First-principles data

Calculations on strontium calcium magnesium hydride (SrCaMgH6) (space group P3m1, #156) with HSE yield a formation energy of -0.5 eV per atom.